When a Si dangling bond (backed by two N and one O) near the interface of Si2N2O on Si(001) (3.4 Å into the amorphous Si2N2O from interface 2, total charge 0, reaction: Si• + HF → Si-F + H) is calculated with hybrid DFT (HSE06) (remark: one path at one site in one model; the released atom ends up bonded, not free; an end point may not be fully relaxed; not checked against measurements), the formation energy of the final state from the neutral dangling bond and gas-phase HF is -0.73 eV.
When Ge dangling bond back-bonded to two Ge and one O near the Al2O3/Ge(001) interface (0.9 Å into the Ge from interface 1, the upper (001) face of Ge against Al2O3, total charge 0, reaction: Ge• + HF → Ge-F + H) is calculated with hybrid DFT (HSE06) (remark: one path at one site in one model; the released atom ends up bonded, not free; the products have a lower arrangement; not checked against measurements), the formation energy of the final state from the neutral dangling bond and gas-phase HF is -0.41 eV.